Simulation summary

rhombohedral Mo4TiNb2 (R3m) was studied in MS2, where its density of states within about 0.2 eV of the Fermi energy equals 0.780 states/eV per atom.
Ga3AlPSb3 (Cm) (+2% biaxial strain in the (010) plane, other dimensions held) was studied in HSE06 hybrid DFT, where its computed lowest direct band-gap energy E_dir equals 0.544 eV.
trigonal CdCo2Ge2 (P-3m1) was studied in HSE06 hybrid DFT, where its ΔHf equals 0.31 eV atom⁻¹.
Within HSE06+D3(BJ), trigonal Hf3SSe2Te3 (P3m1) (biaxial ε∥ = -4.5%, (0001) plane) is found to have a V/N of 23.6 Å³/atom.
Within r2SCAN meta-GGA, MgCd4Hg3Te8 (P3m1) is found to have a V/N of 35.2 Å³/atom.
orthorhombic CoMnLa2Si6 (Amm2) was studied in DFT-LDA, where its V/N equals 16.5 Å³/atom.
Within DFT-LDA, hexagonal GaSi5 (P-6m2) is found to have a computed E_gap of 0.00 eV.
Within AM05, tetragonal YAsTe (P4/nmm) is found to have a V/N of 24.3 Å³/atom.
Within PET-OMAD-S (machine-learned potential), orthorhombic WSe3 (Pbcm) is found to have a V/N of 38.5 Å³/atom.
Zn3In2O6 (R3m) was studied in DFT (PBEsol) (remark: doubtful), where its total (electronic + ionic) dielectric constant equals 15.7.
Within r2SCAN meta-GGA, TiSi3C4 (P3m1) is found to have a ΔHf of -0.28 eV atom⁻¹.
monoclinic MnCu2GeSe3Te (Cm) was studied in PET-OMat-S (machine-learned potential), where its lowest ω_opt(Γ) (< 0 if imaginary) equals 50.94 cm⁻¹.